DFT results

With r2SCAN+rVV10, we obtain for MoO2Cl2 adsorbed on a full inhibitor layer of acetylacetone (enol) (bound by Hacac + OH* → C5H7O2* + H2O; 3.6 per nm²), less one molecule per cell, on amorphous Al₂O₃ with 7.2 OH per 100 Å² of surface (1.11 nm² periodic slab model) (remark: not checked against measurements; it binds more strongly between the inhibitors; one patch of a glass that a learned potential made; the slab has a lower form) a molecular ΔE_ads (negative for binding) of -0.39 eV.
With DFT (PBEsol), we obtain for a rutile TiO₂/GeO₂ (110) superlattice (1 and 1 cation planes in turn, stress-free, space group Pmm2, the ideal rutile cell's axes a ≤ b, single domain at 0 K and fixed strain) (remark: the same calculation in r2SCAN+rVV10 missed its lab check; functionals disagree on whether it's polar; the cell is polar, so this may be a frozen ferroelectric's response; undoped rutile TiO2 comes out much too soft) a minimum principal static relative permittivity of 30.7, an intermediate principal static relative permittivity of 54.1 and a static relative permittivity εr (maximum principal value) of 113.
With DFT (r2SCAN), we obtain for Sn on Ga's site next to interstitial O in InGaZnO4 [P2/m] (Ga and Zn ordered in rows, charge -1, atom: Sn with 6 O at 1.93 to 2.17 Å, part of the defect) a Sn Bader charge q (ground state) of 2.50 e.
Calculations on one H2 molecule in amorphous SiN:H containing 20 at.% hydrogen (modeled as Si₄₄N₆₂H₂₆) (bottleneck geometry for a single cell: centre to nearest atom of the empty glass 1.86 Å, ring composition 8 Si and 8 N, shortest guest–glass separation H···N 1.91 Å) with rev-vdW-DF2 on r2SCAN+rVV10 geometries (remark: not checked against measurements; the glass is a bond-switching model) yield a permeation barrier (highest point on the lowest-barrier path through the glass, relative to the free gas) of 0.94 eV and a migration barrier from the lowest-energy site to the highest saddle point on the most favorable path through the glass of 0.90 eV.
With harmonic transition-state theory on r2SCAN+rVV10//rev-vdW-DF2, we obtain for the reaction Al(acac)* → Al* + acac* on Al/Ni-terminated NiAl(110) (acac: acetylacetonate) (remark: the same calculation in rev-vdW-DF2 missed its lab check on barriers) a log10 of the rate constant of the forward reaction in s⁻¹ at 200 °C of -8.7, a log10 of the rate constant of the forward reaction in s⁻¹ at 300 °C of -4.9, a log10 of the rate constant of the forward reaction in s⁻¹ at 400 °C of -2.2 and a log10 of the site-normalized backward rate constant in s⁻¹ at unit coverages, 300 °C of 10.0.
Calculations on a Si atom (bonded to 4 O at 1.56 to 1.68 Å; 4.7 Å into the amorphous Al2SiO5 from the interface at the Ga face (0001) of GaN) in a stack of Al₂SiO₅ on (0001)-oriented GaN with hybrid DFT (HSE06) (remark: one small model of the interface) yield a ground-state IAO charge of Si of 1.77 e.
Calculations on the etch step (*O)2Si(CH3)2 + HCl(g) → (*O)SiCl(CH3)2 + *OH (HCl breaking the Si-O back bond) on a-SiO₂ (4.1 Si-CH₃/nm²) (attack on the 1.65 Å bond of the Si with pre-reaction bonds to O (1.64, 1.65 Å) and C (1.84, 1.85 Å), in a cell of 1.45 nm²) with transition-state theory on RPBE//r2SCAN+rVV10 (remark: r2SCAN+rVV10 missed its lab check on barriers; may include the release of crowding strain; one patch of a glass that a learned potential made; one site of one small amorphous model) yield a log10 of the reaction rate per free site in s⁻¹ from the gas phase at 1 Torr and 25 °C of -24.4, a log10 of the reaction rate per free site in s⁻¹ from the gas phase at 1 Torr and 250 °C of -12.9 and a log10 of the reaction rate per free site in s⁻¹ from the gas phase at 1 Torr and 600 °C of -6.7.
With r2SCAN+rVV10 on r2SCAN geometries, we obtain for amorphous TiSi₂O₆ with one added Cu atom (charge state +1, averaged over cells) (remark: not checked against measurements; a learned potential made the glass) an energy barrier to migrate 10 Å from the most stable site of 0.90 eV.
With PBE0-D3(BJ), we obtain for the gas-phase reaction AlEt3 → AlHEt2 + C2H4 a modulus of the imaginary harmonic frequency of the transition structure of 614 1/cm, a length of the C-H bond being cleaved at the first-order saddle point of 1.760 Å, a length of the Al-C bond being cleaved at the first-order saddle point of 2.155 Å and a length of the incipient Al-H bond at the first-order saddle point of 1.671 Å.
With DFT (r2SCAN), we obtain for an O atom (bonded to 2 In and 1 Zn; to 3 In and 1 Zn without the defect; 3.03 Å from the defect) at an O vacancy holding one H (charge -1; as H on metal; the missing O was bonded to 2 In and 1 Zn; nearest metals In at 1.6 Å, In at 1.8 Å, Zn at 2.3 Å, In at 3.2 Å and In at 3.3 Å) in amorphous indium-zinc oxide (1:1 In:Zn) (remark: such values missed their lab check; a learned potential made the glass; the structure isn't a minimum in HSE06; it may ionize in a larger cell; metals trap two of the electrons, and in HSE06 such forms are almost never as stable as charge +1) a ¹⁷O quadrupolar coupling constant C_Q of 3.26 MHz and a quadrupolar asymmetry of 0.25.
With DFT (r2SCAN), we obtain for an O atom (bonded to 4 In at 2.13 to 2.34 Å) in amorphous form of In₂O₃ (pristine, quenched model 1) (remark: such values missed their lab check; a learned potential made the glass) a ¹⁷O quadrupolar coupling constant C_Q of -2.07 MHz and a quadrupolar asymmetry of 0.82.
With PBE0-D3(BJ) on r2SCAN+rVV10 geometries, we obtain for the reaction Si-C + NH3 → Si-NH2 + H-C of one molecule with one Si-C bond in organosilicate glass (SiCOH) with CH2 as a quarter of its bridges (modelled as Si32C16O48H32) (at one 1.87 Å bond picked as typical, with the attacked Si bonded to 2 O and 2 C, and the leaving C to 2 H and 2 Si at angles of 108°, 108° and 120° to the bond) (remark: the same calculation in r2SCAN+rVV10 missed its lab check on reaction energies; the glass is a bond-switching model) a reaction energy relative to the gas-phase molecule and the pristine glass (negative = exothermic) of 0.46 eV.
With HSE06 on r2SCAN+rVV10 geometries, we obtain for a t-ZrO₂ (100) slab in vacuum (P42/nmc, 5 cation layers) (bare slab, Miller indices for a 3.6 × 3.6 × 5.2 Å cell) (remark: not checked against measurements; the k-mesh can miss a band edge) a bulk-referenced electron affinity (average of the two surfaces) of 1.02 eV.
Calculations on a single W-for-S substitution in a freestanding 2H-WS₂ monolayer strained in plane to εxx = εyy = −2% with r2SCAN+rVV10 (remark: the same atoms are lower as another defect; not checked against measurements) yield an E^f[X⁰] with bcc W and α-S as reference states of 6.78 eV, an energy of formation when neutral, tungsten-rich environment of 5.53 eV and an energy of formation when neutral, sulfur-rich environment of 9.29 eV.
Calculations on a Hf atom (in C6H17HfN2O; bonded to 2 N and O, and to 2 O of the surface) of the adsorbed product of the step O-Hf(NEtMe)3* + H2O → O-Hf(NEtMe)2(OH)* + HNEtMe (earlier: Hf(NEtMe)4 binds at O-H and loses NEtMe as HNEtMe) on OH-terminated m-HfO₂(1̄11) (terminal OH: 2.3 nm⁻², bridging OH: 2.3 nm⁻²) (adsorbate coverage of 0.76 per nm²) with r2SCAN on r2SCAN+rVV10 geometries (remark: the product may have lower forms) yield a ground-state QTAIM charge of Hf of 2.46 e, a final-state Bader charge of Hf, including the core-hole charge of 2.53 e and a Bader electron gain ΔN of the adsorbate in response to core ionization (overestimates the transferred charge) of 0.39.
Calculations on Si substituting for Ni at the coincidence interface of NiAl(110) with Si-terminated 3C-SiC(111) (solute coverage 1 atom per 1.16 nm², 10:14 coincidence cell, 10.9° rotation, SiC strained 1.4% and -0.6%) with DFT (PBEsol) (remark: not checked against measurements; an idealized interface, with no sites tried inside the SiC) yield a segregation energy at the most stable site, relative to a substitutional site in bulk NiAl (negative = favorable segregation) of -0.90 eV.